DFT (r2SCAN) gives SnNb(PO4)3 (R3c, #161) an electrons per atom (filled shells, Sn 5s) of 0.5, a band centre from the valence band top (filled shells, Sn 5s) of -8.71 eV, an electrons per atom (filled shells, Sn 5p) of 0.9, a band centre from the valence band top (filled shells, Sn 5p) of -5.85 eV, an electrons per atom (filled shells, Nb 4d) of 2.5 and a band centre from the valence band top (filled shells, Nb 4d) of -4.51 eV.
DFT (r2SCAN) predicts that TaV4Al3 (Pmmm, #47) has a theoretical band gap with spin-orbit coupling of 0.00 eV.
DFT (r2SCAN) predicts that LaNiCuGaSn (P4/nmm) has a states at the Fermi level of 0.49 per eV per atom.
DFT (r2SCAN) gives Y3PtIn3Sn2 (P-62m, #189) a states at the Fermi level per eV per atom of its element (Y 4d) of 0.72, a states at the Fermi level per eV per atom of its element (Pt 5d) of 0.46, a states at the Fermi level per eV per atom of its element (In 5s) of 0.11, a states at the Fermi level per eV per atom of its element (In 5p) of 0.26, a states at the Fermi level per eV per atom of its element (Sn 5s) of 0.056 and a states at the Fermi level per eV per atom of its element (Sn 5p) of 0.19.
As measured, ZrBr3 (P63/mcm) has a formation enthalpy of -636 kJ/mol (hexagonal, 298 K). r2SCAN+rVV10 gives ZrBr3 (P63/mcm) an energy of formation of -1.6 eV per atom.
DFT (r2SCAN) gives Ca3Zn2Si4 (C2/m, #12) a mean interband ε2 from 800 to 2500 nm of 16.
r2SCAN+rVV10 predicts that C14H19N (P-1, #2) has an energy above hull of 105 meV/atom, a cohesive energy of 4.71 eV/atom and a density of 1.28 g/cm³.
DFT (r2SCAN) gives TiMnIr2 (Fm-3m, #225) a net moment of 1.2 μB per atom.
r2SCAN+rVV10 gives Tl2MnSnSe4 (I-42m, #121) a band centre from the valence band top (filled shells, Sn 5s) of -8.24 eV, an electrons per atom (filled shells, Sn 5p) of 2.1, an electrons per atom (filled shells, Se 4p) of 4.6 and a band centre from the valence band top (filled shells, Se 4p) of -2.39 eV.
r2SCAN+rVV10 gives C5H8N6O (P-1) an electrons per atom (filled shells, C 2p) of 2.2, a band centre from the valence band top (filled shells, C 2p) of -6.14 eV, an electrons per atom (filled shells, H 1s) of 0.5, a band centre from the valence band top (filled shells, H 1s) of -7.80 eV, an electrons per atom (filled shells, O 2p) of 5.0 and a band centre from the valence band top (filled shells, O 2p) of -4.72 eV.
DFT (r2SCAN) gives Y2Ni5Cu5 (Pmmm) a mean Bader charge (Y) of 1.72 e, a mean Bader charge (Ni) of -0.41 e and a mean Bader charge (Cu) of -0.28 e.
DFT (r2SCAN) gives Sc4CSe3 (I4/mmm, #139) an energy of formation of -1.5 eV per atom.
DFT (r2SCAN) gives Sr2PaNpO8 (P2/m, #10) an electron mass (along a) of 2.2 m_e.
r2SCAN+rVV10 gives C26H22N4O4 (P-1, #2) a distance to the next valence band of 0.22 eV.
DFT (r2SCAN) predicts that AgTe2O6 (P-31m, #162) has a nearest neighbours (Te–O) of 2.00 Å and a nearest neighbours (Ag–O) of 2.51 Å.
DFT (r2SCAN) gives NiPd4Cu3 (P4/mmm, #123) (remark: metallic, and in good metals electrons carry most of the heat) a bulk over shear modulus of 3.43, a longitudinal sound speed of 4.76 km/s, a transverse sound speed of 2.18 km/s, a mean sound speed of 2.46 km/s, a Debye temperature of 309 K and a minimum lattice thermal conductivity of 0.91 W/(m K).
DFT (r2SCAN) predicts that FePd8Ga2 (C2/m) has a plasma frequency of 4.28 eV, a rms Fermi velocity of 4.70 ×10⁵ m/s, a resistivity times mean free path of 15.1 ×10⁻¹⁶ Ω m², a lowest plasma frequency of 3.87 eV, a highest plasma frequency of 4.60 eV and a resistivity times mean free path along best axis of 14.1 ×10⁻¹⁶ Ω m².
r2SCAN+rVV10 gives Cs3Ag2PdCl9 (P-3m1, #164) a volume of 26 Å³ per atom.
DFT (r2SCAN) gives PaSc3Tc3 (R3m, #160) an absorption of a small sphere in water (400 to 700 nm) of 9.2 μm²/μm³ and an absorption of a small sphere in water (700 to 1350 nm) of 3.6 μm²/μm³.
DFT (r2SCAN) gives URe2 (Cmcm, #63) an energy of formation of 0.0 eV per atom.
r2SCAN+rVV10 predicts that Tl2CeCu2Se4 (C2/m, #12) has a theoretical band gap of 0.3 eV.
DFT (r2SCAN) predicts that CaLa2Cu6 (P6/mmm, #191) has a bulk modulus of 67 GPa.
DFT (r2SCAN) predicts that Th2CuAuAl6 (P4mm, #99) has an interband ε2 (3 eV) of 20 and an interband ε2 (5 eV) of 9.8.
DFT (r2SCAN) gives BaAuIn2Sn (I4mm, #107) a states at the Fermi level per eV per atom of its element (Ba 5d) of 0.33, a states at the Fermi level per eV per atom of its element (Au 5d) of 0.071, a states at the Fermi level per eV per atom of its element (In 5s) of 0.092, a states at the Fermi level per eV per atom of its element (In 5p) of 0.28, a states at the Fermi level per eV per atom of its element (Sn 5s) of 0.015 and a states at the Fermi level per eV per atom of its element (Sn 5p) of 0.36.